DFT results

Task: estimate the PBEsol result for VFe2Ni (P4/mmm) (at 2.5 GPa) (remark: doubtful).
Answer: mean density of states in a window of roughly ±0.2 eV centred on EF 0.877 states/eV per atom, Fermi-surface average of vF 2.864 10⁵ m/s, spin polarisation near the Fermi level -17.50 % and largest atomic spin magnetic moment 1.582 μB

Task: estimate the SCAN result for cubic HgNi7 (Fm-3m, #225).
Answer: mean density of states in a window of roughly ±0.2 eV centred on EF 1.065 states/eV per atom, spin polarisation near the Fermi level -71.47 % and largest atomic spin magnetic moment 0.834 μB

Task: estimate the HSE12s+SOC result for cubic PdMo3 (Pm-3n, #223).
Answer: mean density of states in a window of roughly ±0.2 eV centred on EF 0.732 states/eV per atom

Q: What does PBEsol give for tetragonal InGd5 (P4/mmm, #123)?
A: The mean density of states in a window of roughly ±0.2 eV centred on EF is 1.652 states/eV per atom, the spin polarisation near the Fermi level is -35.69 %, the Hill-averaged shear modulus GH is 22.45 GPa, the Young's modulus (Voigt–Reuss–Hill average) is 56.76 GPa, the C11 is 68.15 GPa and the C12 is 13.80 GPa.